First-principles data

Within PBEsol on HSE06 bands + SOC, tantalum nitride (TaN) in I4_1md, No. 109 is found to have an electron mobility at 300 K (mean over directions) of 587.5 cm²/(V s), an electron mobility at 300 K (in the basal plane) of 593.6 cm²/(V s), an electron mobility at 300 K (along c) of 575.2 cm²/(V s), an electron mobility at 300 K (in the strained plane, on average) of 593.6 cm²/(V s), an electron mobility at 300 K (normal to the strained plane) of 575.2 cm²/(V s) and a hole mobility at 300 K (mean over directions) of 4962 cm²/(V s).

TiSi4C5 in Imm2 was studied in GFN1-xTB (tight binding) (remark: doubtful), where its hole mass (harmonic mean over directions) equals 1.470 m_e.